| compound | space group | system | theory | remark | result |
|---|---|---|---|---|---|
| SrBi2Ta2O9 | Aea2 | (100) surface, ending in half a plane of O over SrBi2Ta2O3 | DFT (r2SCAN) | - | occupied surface-state level above the bulk VBM 0.21 eV; half the trace of the surface stress tensor (tensile positive) 0.0 N/m |
| C8H10BaN2O7(110) | C2/c | terminated by H over BaHO | r²SCAN+rVV10 | - | occupied surface-state level above the bulk VBM 0.53 eV; half the trace of the surface stress tensor (tensile positive) 0.1 N/m |
| LiTa3O8(22-1) | C2/c | terminated by O over O, 2 O, O, O and LiTa3 | DFT (r2SCAN) | - | occupied surface-state level above the bulk VBM 0.44 eV; half the trace of the surface stress tensor (tensile positive) 1.2 N/m |
| Y4Zr3O12(031) | P-1 | terminated by ZrO2 over Y4ZrO8 | DFT (r2SCAN) | - | occupied surface-state level above the bulk VBM 0.78 eV; energy of the lowest unoccupied surface state below the CBM 0.35 eV; half the trace of the surface stress tensor (tensile positive) 1.1 N/m |
| BaVO2(PO4) | P21/c | (10-2) facet, terminated by O over O | DFT (r2SCAN) | - | occupied surface-state level above the bulk VBM 0.15 eV; energy of the lowest unoccupied surface state below the CBM 0.10 eV; half the trace of the surface stress tensor (tensile positive) 1.2 N/m |
| SbO(SO4) | P-1 | (001) facet, terminated by a half layer of Sb over O | DFT (r2SCAN) | - | occupied surface-state level above the bulk VBM 0.37 eV; energy of the lowest unoccupied surface state below the CBM 0.50 eV; half the trace of the surface stress tensor (tensile positive) 1.6 N/m |
| LiSr2Al(CN2)4(11-1) | C2/c | terminated by LiAl over 3 N | DFT (r2SCAN) | - | occupied surface-state level above the bulk VBM 0.80 eV; half the trace of the surface stress tensor (tensile positive) -0.8 N/m |
| monoclinic KErW2O8(001) | - | terminated by O over O, O and O | DFT (r2SCAN) | 4f levels left out | occupied surface-state level above the bulk VBM 0.45 eV; half the trace of the surface stress tensor (tensile positive) 1.5 N/m |
| LuTaO4(112) | I41/a | terminated by O over 2 O, O and Lu2Ta2 | DFT (r2SCAN) | - | occupied surface-state level above the bulk VBM 0.41 eV; energy of the lowest unoccupied surface state below the CBM 0.13 eV; half the trace of the surface stress tensor (tensile positive) 4.4 N/m |
| Ba3Y(BO3)3 | R-3 | (31-42) surface, ending in Ba (out of Ba3B3O4) over O, half a plane of O, half a plane of O, Ba2B3O4 (out of Ba3B3O4) and O | DFT (r2SCAN) | - | occupied surface-state level above the bulk VBM 0.62 eV; energy of the lowest unoccupied surface state below the CBM 1.35 eV; half the trace of the surface stress tensor (tensile positive) 0.1 N/m |
| Y2Si4CN6 | P21/c | (010) surface, ending in Si over 2 N | DFT (r2SCAN) | - | occupied surface-state level above the bulk VBM 0.55 eV; energy of the lowest unoccupied surface state below the CBM 0.52 eV; half the trace of the surface stress tensor (tensile positive) 0.6 N/m |
| 2H-AgFeO2(10-10) | P63/mmc | terminated by AgO2 over 2 Fe | r²SCAN+U | - | occupied surface-state level above the bulk VBM 0.31 eV; half the trace of the surface stress tensor (tensile positive) 1.1 N/m |